Q: What does harmonic transition-state theory on rev-vdW-DF2 give for SiBr₂Cl₂_ad → SiBr₂Cl_ad + Cl_ad on TiSi₂(021) (C49 phase, Si termination, axes b > c > a) (remark: this method missed its lab check on barriers)?
A: The log10(kf/s⁻¹) at 200 °C is 7.3, the log10(kf/s⁻¹) at 300 °C is 8.2, the log10(kf/s⁻¹) at 400 °C is 8.9, the 300 °C reverse rate constant per site at unit coverages, log10(k/s⁻¹) is -2.7 and the base-10 logarithm of the reactive sticking coefficient at 300 °C is -5.6.

Q: What does r2SCAN give for a Zn atom (bonded to 4 O; 3.47 Å from the defect) at an O vacancy holding one H (charge -1; as H on metal; the missing O was bonded to 2 In and 1 Zn; nearest metals In at 1.9 Å, In at 2.0 Å, In at 2.6 Å, Ga at 3.2 Å and Ga at 3.3 Å) in a-InGaZnO₄ (cooling rate 270 K/ps) (remark: such values missed their lab check; a learned potential made the glass; metals trap two of the electrons, and in HSE06 such forms are almost never as stable as charge +1; includes a lasting rearrangement of the glass)?
A: The ⁶⁷Zn NMR quadrupolar coupling parameter C_Q is 25.2 MHz and the EFG tensor asymmetry is 0.31.